InGaAl2O6 in No. 8 by SevenNet-l3i5 (machine-learned potential) -> E_form -2.31 eV/atom
WTiS4 in No. 74 by DFT (r2SCAN) -> E_form -1.03 eV/atom
Rb8SeS3 in Pm-3m by PET-MAD-S 1.6+D3(BJ) (machine-learned potential) -> E_form -1.29 eV/atom
TiO2-II in Pbcn by DFT (r2SCAN) -> E_form -3.36 eV/atom; vs observed: TiO2 (TiO2 type): formation enthalpy = -945 kJ/mol
rock-salt lead selenide by DFT (r2SCAN) (remark: doubtful: it includes the strain energy of another functional's geometry) -> E_form -0.68 eV/atom; vs observed: formation enthalpy = -102.9 kJ/mol (298 K)
Sc2Al3InN6 in No. 8 by PET-OMAD-S (machine-learned potential) -> E_form -1.22 eV/atom
NbWS2Se2 in No. 6 by rVV10 -> E_form -0.82 eV/atom
RbKRe4As4 in No. 12 by PET-OMat-S (machine-learned potential) (remark: doubtful: it relaxed to a cell whose proportions differ from the given one's by over 8%) -> E_form -0.07 eV/atom
orthorhombic TiNiSi by DFT (PBE) -> E_form -0.85 eV/atom
TaMoTe3Se, 2D form by WC -> E_form -0.30 eV/atom
SnGeSe2S2 in No. 10 by DFT (LDA) -> E_form -0.36 eV/atom
NaLiTaNbO6 in C2 by DFT (PBE) -> E_form -2.60 eV/atom
GST124 (GeSb2Te4) in No. 160, 2D form, 1L by DFT (LDA) (remark: doubtful: it includes the strain energy of another functional's geometry) -> E_form -0.04 eV/atom
dihafnium silicide (Hf2Si) in No. 140 by DFT (LDA) -> E_form -0.79 eV/atom; vs observed: formation enthalpy = -190 kJ/mol (298 K)
CaCu5 in No. 191 by DFT (PBEsol) -> E_form -0.10 eV/atom
SnSi4Ge2C3 in No. 8 by DFT (PBE) -> E_form 0.27 eV/atom
SnGeSeTe in No. 6 by PET-OMAD-S (machine-learned potential) (remark: doubtful: it includes the strain energy of another functional's geometry) -> E_form -0.22 eV/atom
In2Ga2MgCdO8 in Pm by MACE-MPA-0+D3(BJ) (machine-learned potential) -> E_form -1.97 eV/atom
IrCuAl2 in No. 67 by DFT (PBE) -> E_form -0.66 eV/atom
W4As4IBr3 in Pm by r2SCAN+D3(BJ) -> E_form 0.03 eV/atom
BiSbSe3 in No. 160 by SevenNet-l3i5+D3(BJ) (machine-learned potential) -> E_form -0.34 eV/atom
GdCo4Ni in No. 65 by MACE-MPA-0 (machine-learned potential) -> E_form -0.12 eV/atom
In3PAsSb in No. 8 by DFT (PBE) -> E_form -0.18 eV/atom
Cs4As3Cl3 in Cm by DFT (r2SCAN) -> E_form -1.26 eV/atom